DFT results

According to HSE06 + SOC, hole transport in In1 S1 (P-6m2) has a thermopower at 600 K for a doping level of 1e+21 cm⁻³ of 48 uV/K.
According to r²SCAN + SOC, hole transport in rucklidgeite (PbBi2Te4) (R-3m) (remark: The undoped crystal's own electrons and holes change the coefficient by 10 μV/K or more up to 10¹⁹ per cm³ at 300 K, up to 10²⁰ at 600 K and up to 10²⁰ at 900 K, and the second set's often at heavier doping and lower temperature too. Those values hang on the gap, and on giving electrons and holes the same relaxation time. r2SCAN usually makes a gap too narrow. HSE06 gives these bands a gap of 0.11 eV) has a thermopower at 600 K for a doping level of 1e+21 cm⁻³ of 81 uV/K.
According to r²SCAN + SOC, conduction-band electrons in Ca1 In4 Ir1 (Pmma) (remark: The undoped crystal's own electrons and holes change the coefficient by 10 μV/K or more up to 10²¹ per cm³ at 300 K, up to 10²¹ at 600 K and up to 10²¹ at 900 K, and the second set's often at heavier doping and lower temperature too. Those values, of which some even have their sign reversed, hang on the overlap, and on giving electrons and holes the same relaxation time. HSE06 gives these bands no gap) has a thermopower at 600 K for a doping level of 1e+18 cm⁻³ of 3 uV/K, a thermopower at 600 K for a doping level of 1e+19 cm⁻³ of 3 uV/K, a thermopower at 600 K for a doping level of 1e+20 cm⁻³ of 3 uV/K and a thermopower at 600 K for a doping level of 1e+21 cm⁻³ of 6 uV/K.
At the HSE06 + SOC level, hole transport in Mo1 N1 Na5 O4 (Cmcm) (remark: The holes are so heavy that they may hop rather than move in bands, which the calculation assumes) shows a thermopower at 600 K for a doping level of 1e+18 cm⁻³ of 890 uV/K, a thermopower at 600 K for a doping level of 1e+19 cm⁻³ of 692 uV/K, a thermopower at 600 K for a doping level of 1e+20 cm⁻³ of 494 uV/K and a thermopower at 600 K for a doping level of 1e+21 cm⁻³ of 298 uV/K.
At the HSE06 + SOC level, holes in LiBaGe2 (Pnma) shows a thermopower at 600 K for a doping level of 1e+18 cm⁻³ of 2 uV/K, a thermopower at 600 K for a doping level of 1e+19 cm⁻³ of 2 uV/K and a thermopower at 600 K for a doping level of 1e+20 cm⁻³ of 2 uV/K.
According to HSE06 + SOC, electrons in Ca3SnTe4 (P4/mmm) has a thermopower at 600 K for a doping level of 1e+21 cm⁻³ of -46 uV/K.
According to r²SCAN + SOC, hole transport in Ga2 S3 (R-3m) (remark: The undoped crystal's own electrons and holes change the coefficient by 10 μV/K or more up to 10¹⁹ per cm³ at 600 K and up to 10²⁰ at 900 K, and the second set's often at heavier doping and lower temperature too. Those values, of which some even have their sign reversed, hang on the gap, and on giving electrons and holes the same relaxation time. r2SCAN usually makes a gap too narrow. HSE06 gives these bands a gap of 1.01 eV) has a thermopower at 600 K for a doping level of 1e+18 cm⁻³ of -5 uV/K.
At the HSE06 + SOC level, electrons in Sr5Bi2OS (P4/mmm) shows a thermopower at 600 K for a doping level of 1e+18 cm⁻³ of -484 uV/K, a thermopower at 600 K for a doping level of 1e+19 cm⁻³ of -290 uV/K, a thermopower at 600 K for a doping level of 1e+20 cm⁻³ of -126 uV/K and a thermopower at 600 K for a doping level of 1e+21 cm⁻³ of -64 uV/K.
According to HSE06 + SOC, holes in CaNiO3 (P63mc) has a thermopower at 600 K for a doping level of 1e+18 cm⁻³ of 687 uV/K, a thermopower at 600 K for a doping level of 1e+19 cm⁻³ of 489 uV/K, a thermopower at 600 K for a doping level of 1e+20 cm⁻³ of 298 uV/K and a thermopower at 600 K for a doping level of 1e+21 cm⁻³ of 161 uV/K.
According to HSE06 + SOC, holes in BaAgBiSe3 (P21/m) has a thermopower at 600 K for a doping level of 1e+21 cm⁻³ of 65 uV/K.
According to HSE06 + SOC, hole transport in Bi2 Ca1 F12 (P-1) (remark: The holes are so heavy that they may hop rather than move in bands, which the calculation assumes) has a thermopower at 600 K for a doping level of 1e+18 cm⁻³ of 908 uV/K, a thermopower at 600 K for a doping level of 1e+19 cm⁻³ of 710 uV/K, a thermopower at 600 K for a doping level of 1e+20 cm⁻³ of 512 uV/K and a thermopower at 600 K for a doping level of 1e+21 cm⁻³ of 314 uV/K.
At the HSE06 + SOC level, electrons in LaYCu2O2S2 (P4mm) shows a thermopower at 600 K for a doping level of 1e+19 cm⁻³ of -282 uV/K and a thermopower at 600 K for a doping level of 1e+20 cm⁻³ of -120 uV/K.
According to HSE06 + SOC, conduction-band electrons in 10H-SiC (P3m1) has a thermopower at 600 K for a doping level of 1e+18 cm⁻³ of -592 uV/K, a thermopower at 600 K for a doping level of 1e+19 cm⁻³ of -394 uV/K, a thermopower at 600 K for a doping level of 1e+20 cm⁻³ of -204 uV/K and a thermopower at 600 K for a doping level of 1e+21 cm⁻³ of -55 uV/K.
At the HSE06 + SOC level, conduction-band electrons in Ni1 P2 W1 (P6_3/mmc) shows a thermopower at 600 K for a doping level of 1e+18 cm⁻³ of -6 uV/K, a thermopower at 600 K for a doping level of 1e+19 cm⁻³ of -6 uV/K and a thermopower at 600 K for a doping level of 1e+20 cm⁻³ of -6 uV/K.
According to HSE06 + SOC, hole transport in spinel TiS2 has a thermopower at 600 K for a doping level of 1e+18 cm⁻³ of -10 uV/K, a thermopower at 600 K for a doping level of 1e+19 cm⁻³ of 226 uV/K, a thermopower at 600 K for a doping level of 1e+20 cm⁻³ of 190 uV/K and a thermopower at 600 K for a doping level of 1e+21 cm⁻³ of 84 uV/K.
At the HSE06 + SOC level, hole transport in magnetoplumbite-type SrAl12O19 shows a thermopower at 600 K for a doping level of 1e+18 cm⁻³ of 624 uV/K, a thermopower at 600 K for a doping level of 1e+19 cm⁻³ of 426 uV/K, a thermopower at 600 K for a doping level of 1e+20 cm⁻³ of 228 uV/K and a thermopower at 600 K for a doping level of 1e+21 cm⁻³ of 48 uV/K.
At the r²SCAN + SOC level, electrons in MgZn4Se5 (P3m1) shows a thermopower at 600 K for a doping level of 1e+18 cm⁻³ of -332 uV/K, a thermopower at 600 K for a doping level of 1e+19 cm⁻³ of -149 uV/K and a thermopower at 600 K for a doping level of 1e+20 cm⁻³ of -50 uV/K.
According to HSE06 + SOC, hole transport in C2 O4 Rb2 (Pbam) (remark: The holes are so heavy that they may hop rather than move in bands, which the calculation assumes) has a thermopower at 600 K for a doping level of 1e+18 cm⁻³ of 810 uV/K, a thermopower at 600 K for a doping level of 1e+19 cm⁻³ of 612 uV/K, a thermopower at 600 K for a doping level of 1e+20 cm⁻³ of 413 uV/K and a thermopower at 600 K for a doping level of 1e+21 cm⁻³ of 213 uV/K.
At the HSE06 + SOC level, conduction-band electrons in Ag1 La3 S7 Sn1 (P6_3) shows a thermopower at 600 K for a doping level of 1e+21 cm⁻³ of -107 uV/K.
At the HSE06 + SOC level, hole transport in As2 Zr1 (Pnma) shows a thermopower at 600 K for a doping level of 1e+20 cm⁻³ of -3 uV/K.
At the r²SCAN + SOC level, conduction-band electrons in Ba3 Ca2 N6 Si2 (C2/c) shows a thermopower at 600 K for a doping level of 1e+21 cm⁻³ of -50 uV/K.
According to r²SCAN + SOC, electrons in Pb5Zr2Ti3O15 (Pmm2) has a thermopower at 600 K for a doping level of 1e+18 cm⁻³ of -702 uV/K, a thermopower at 600 K for a doping level of 1e+19 cm⁻³ of -503 uV/K, a thermopower at 600 K for a doping level of 1e+20 cm⁻³ of -304 uV/K and a thermopower at 600 K for a doping level of 1e+21 cm⁻³ of -99 uV/K.
At the HSE06 + SOC level, hole transport in Sb1 Te1 (P-3m1) shows a thermopower at 600 K for a doping level of 1e+21 cm⁻³ of 26 uV/K.
According to HSE06 + SOC, hole transport in As2 Ge5 Te8 (P-3m1) has a thermopower at 600 K for a doping level of 1e+18 cm⁻³ of 154 uV/K, a thermopower at 600 K for a doping level of 1e+19 cm⁻³ of 222 uV/K and a thermopower at 600 K for a doping level of 1e+20 cm⁻³ of 180 uV/K.